With PBEsol, we obtain for a neutral Mn-on-Li antisite in Li1 Mn1 O4 (space group Cmcm, no. 63) (48 atoms per supercell) (remark: doubtful: the moment doesn't fit the electron count, so bands are partly filled on this k-mesh) a net spin moment of the cell of 5.101 μB and a largest spin moment on one atom of 2.974 μB.

Calculations on Te replacing P in Cu1 N2 P1 (space group I-42d, no. 122) (substituted fraction x = 1/8) with r2SCAN yield a net spin moment of the cell of 1 μB and a largest spin moment on one atom of 0.143 μB.

With PBEsol, we obtain for a neutral Hf-on-Ba antisite (site 1 of 2) in Ba4 Hf3 O12 Ti1 (space group Amm2, no. 38) (40 atoms per supercell) (remark: doubtful: the moment doesn't fit the electron count, so bands are partly filled on this k-mesh) a net spin moment of the cell of 1.875 μB and a largest spin moment on one atom of 0.448 μB.

Calculations on a neutral Cd-on-Te antisite in Cd3S2Te (space group P63mc) (48-atom cell) with WC (remark: doubtful) yield a net spin moment of the cell of 0.002 μB.

Calculations on Ge replacing Ta in Ba3 Na1 O6 Ta1 (space group R-3c, no. 167) (substituted fraction x = 1/4) with r2SCAN yield a net spin moment of the cell of 1 μB and a largest spin moment on one atom of 0.135 μB.

Calculations on C replacing N (site 3 of 4) in As1 In6 N4 P1 (space group P3m1, no. 156) (substituted fraction x = 1/12) with LDA (remark: doubtful) yield a net spin moment of the cell of 0.000 μB and a largest spin moment on one atom of 0.000 μB.

With vdW-DF, we obtain for Ti replacing Y (9-fold site) in I3 Y2 (space group C2/m, no. 12) (substituted fraction x = 1/12) a net spin moment of the cell of 1 μB and a largest spin moment on one atom of 1.507 μB.

Calculations on Br replacing Te (next to 3 Sc) in Ge1 Sb2 Sc2 Te7 (space group P-3m1, no. 164) (substituted fraction x = 1/21) with r2SCAN (remark: doubtful) yield a net spin moment of the cell of 1 μB and a largest spin moment on one atom of 0.205 μB.

Calculations on N substituting for O (5-fold site) in RbLiCrO4 (space group P63) (1 in 24) with r2SCAN yield a net spin moment of the cell of 1 μB and a largest spin moment on one atom of 0.592 μB.

With PBEsol, we obtain for Lu substituting for Sr in SrH4N2 (space group Fddd) (1 in 4) (remark: doubtful: it relaxed to a cell whose proportions differ from the given one's by over 8%) a net spin moment of the cell of 0.332 μB and a largest spin moment on one atom of 0.006 μB.

With HSE06, we obtain for Sb replacing Se (next to 3 Cd and 1 Zn) in Cd2 Se1 Te2 Zn1 (space group P3m1, no. 156) (substituted fraction x = 1/6) (remark: doubtful: a missing or small moment may come from starting with too little spin, or none) a net spin moment of the cell of 0.000 μB and a largest spin moment on one atom of 0.011 μB.

Calculations on Zr replacing Bi in a sheet of Bi2 S3 Sb2 Te3 (substituted fraction x = 1/4) with r2SCAN (remark: doubtful) yield a net spin moment of the cell of 0.333 μB and a largest spin moment on one atom of 0.041 μB.

With r2SCAN, we obtain for K substituting for Mo in scheelite-type CaMoO4 (space group I41/a) (1 in 8) a net spin moment of the cell of 3 μB and a largest spin moment on one atom of 0.383 μB.

With MVS, we obtain for a neutral Mg vacancy defect in Li2 Mg1 Si1 (space group F-43m, no. 216) (64 atoms per supercell) (remark: doubtful: the moment doesn't fit the electron count, so bands are partly filled on this k-mesh) a net spin moment of the cell of 1.75 μB and a largest spin moment on one atom of 0.044 μB.

Calculations on Cu substituting for V in scheelite-type LuVO4 (space group I41/a) (1 in 4) with r2SCAN yield a net spin moment of the cell of 2 μB and a largest spin moment on one atom of 0.607 μB.

With rVV10+U, we obtain for Zn replacing In in wolframite InNbO4 (substituted fraction x = 1/4) a net spin moment of the cell of 0.998 μB and a largest spin moment on one atom of 0.127 μB.